Simulation summary

r2SCAN+rVV10 run on glassy GeSe2, reaction Ge-Se + H2 → Ge-H + H-Se of one molecule with one Ge-Se bond, pre-reaction complex at a representative 2.37 Å Ge–Se bond, attacked Ge coordinated by 4 Se, leaving Se by 2 Ge at 98° to that bond (remark: a learned potential made the glass) finished: Ge(attacked)–Se(leaving) distance = 2.38 Å, Ge–H distance (attacked atom to the molecule's attacking atom) = 3.62 Å, d(H_attacking–H_transferred) = 0.75 Å, distance of the transferred hydrogen atom from the leaving selenium atom = 3.43 Å